{"compound": "amorphous SiO2 with 4.1 OH per nm²", "system": "C atom (bonded to 3 H and Al; one of 2 alike) of intact adsorbed AlMe2(OiPr), coverage 0.69 per nm²", "method": "r²SCAN ΔSCF on r²SCAN+rVV10 geometries", "remark": "not checked against measurements; one small patch, and a learned potential made the glass; the surface is metastable, as it has a lower form; at best metastable, as a reacted form is lower", "chemical shift of the carbon 1s binding energy relative to carbon bound to 3 H and Al in dimethylaluminium isopropoxide vapour [eV]": -0.63, "initial-state part of the C 1s shift (relative to C bonded to 3 H and Al in gaseous AlMe2(OiPr)) [eV]": 0.13, "final-state (screening) part of the C 1s shift (relative to C bonded to 3 H and Al in gaseous AlMe2(OiPr)) [eV]": -0.76}